Simulation summary

C12H8Cl2CoN4S2(001) surface (space group P-1, triclinic), Cl termination above Cl, H and C by r2SCAN+rVV10 -> out-of-plane displacement of outer chlorine atoms (positive away from the slab centre) -0.12 Å
Li8SiO6(10-10) surface (space group P6_3cm, hexagonal), Li termination above LiO by DFT (r2SCAN) -> out-of-plane displacement of outer lithium atoms (positive away from the slab centre) 0.06 Å
WO3 (space group P212121), (010) surface, ending in half a plane of WO over O by DFT (r2SCAN) -> out-of-plane displacement of outer oxygen atoms (positive away from the slab centre) 0.77 Å, out-of-plane displacement of outer tungsten atoms (positive away from the slab centre) -0.95 Å
LaGe5 (space group Immm), (001) surface, ending in half a plane of LaGe over 2 Ge by DFT (r2SCAN) -> out-of-plane displacement of outer lanthanum atoms (positive away from the slab centre) -0.41 Å, out-of-plane displacement of outer germanium atoms (positive away from the slab centre) -0.21 Å
ScMoO4(010) surface (space group Pbcn, orthorhombic), 2 O termination above Mo by r2SCAN+U -> out-of-plane displacement of outer oxygen atoms (positive away from the slab centre) 0.01 Å
δ′-LiAl3(111) surface, LiAl3 termination above LiAl3 by DFT (r2SCAN) -> out-of-plane displacement of outer lithium atoms (positive away from the slab centre) 0.13 Å, out-of-plane displacement of outer aluminum atoms (positive away from the slab centre) -0.06 Å
BaCu2Ge2O7(001) surface (space group Pnma, orthorhombic), 2 O termination above 2 Cu by DFT (r2SCAN) -> out-of-plane displacement of outer oxygen atoms (positive away from the slab centre) 0.08 Å
HfZrN2 (space group P63/mmc), (10-10) surface, ending in Zr (out of ZrN2) over 2 N (out of ZrN2) and 2 Hf by DFT (r2SCAN) -> out-of-plane displacement of outer zirconium atoms (positive away from the slab centre) -0.23 Å
SnS(010) surface (space group Cmcm, orthorhombic), Sn termination above S by r2SCAN+rVV10 -> out-of-plane displacement of outer tin atoms (positive away from the slab centre) 0.00 Å
Ce3CI5 (space group P-1), (011) surface, ending in I over I, I, Ce, Ce and CeI by DFT (r2SCAN) -> out-of-plane displacement of outer iodine atoms (positive away from the slab centre) 0.04 Å
L21 ScAu2In(100) surface, a half layer of Au termination above ScIn by DFT (r2SCAN) -> out-of-plane displacement of outer gold atoms (positive away from the slab centre) -0.22 Å
hcp Hf (space group P63/mmc), (10-10) surface, ending in Hf over Hf by DFT (r2SCAN) -> out-of-plane displacement of outer hafnium atoms (positive away from the slab centre) -0.10 Å
TaNb11(100) surface (space group Immm, orthorhombic), TaNb11 termination above TaNb11 by DFT (r2SCAN) -> out-of-plane displacement of outer niobium atoms (positive away from the slab centre) -0.10 Å, out-of-plane displacement of outer tantalum atoms (positive away from the slab centre) -0.13 Å
NaYbS2(0001) surface (space group R-3m, rhombohedral), a half layer of Na termination above S by DFT (r2SCAN) -> out-of-plane displacement of outer sodium atoms (positive away from the slab centre) -0.41 Å
TbIrSi(101) surface (space group Pnma, orthorhombic), Tb2Si termination above Ir by DFT (r2SCAN) -> out-of-plane displacement of outer silicon atoms (positive away from the slab centre) -0.12 Å, out-of-plane displacement of outer terbium atoms (positive away from the slab centre) 0.01 Å
CuMn(PO4)2(011) surface (space group P2_1/m, monoclinic), O termination above Cu and O by DFT (r2SCAN) -> out-of-plane displacement of outer oxygen atoms (positive away from the slab centre) -0.72 Å
BaCa(O2)2 (space group P-1), (110) surface, ending in O over O and BaCa by DFT (r2SCAN) -> out-of-plane displacement of outer oxygen atoms (positive away from the slab centre) -0.06 Å
Sc6SiTe5(131) surface (space group C2/m, monoclinic), Sc termination above Sc4SiTe5 by DFT (r2SCAN) -> out-of-plane displacement of outer scandium atoms (positive away from the slab centre) -0.60 Å
Y2Ni3PdGa4(112) surface (space group P-4m2, tetragonal), NiGa termination above Y2NiPdGa2 by DFT (r2SCAN) -> out-of-plane displacement of outer gallium atoms (positive away from the slab centre) 0.02 Å, out-of-plane displacement of outer nickel atoms (positive away from the slab centre) -0.33 Å
YRh5(10-11) surface (space group P6/mmm, hexagonal), a half layer of Rh termination above Rh and YRh2 by DFT (r2SCAN) -> out-of-plane displacement of outer rhodium atoms (positive away from the slab centre) -0.08 Å
BiRuSbO6(0001) surface (space group P-31c, trigonal), a half layer of Bi termination above 3 O by DFT (r2SCAN) -> out-of-plane displacement of outer bismuth atoms (positive away from the slab centre) -0.36 Å
KCu4As2 (space group R-3m), (10-11) surface, ending in half a plane of K over Cu by DFT (r2SCAN) -> out-of-plane displacement of outer potassium atoms (positive away from the slab centre) 0.17 Å
UAu2In (space group Fm-3m), (100) surface, ending in half a plane of Au over UIn by DFT (r2SCAN) -> out-of-plane displacement of outer gold atoms (positive away from the slab centre) -0.24 Å
CuSeO4·5H2O (space group P-1), (01-1) surface, ending in O (out of O2H) over H, OH, OH (out of O2H) and OH by r2SCAN+rVV10 -> out-of-plane displacement of outer oxygen atoms (positive away from the slab centre) -0.13 Å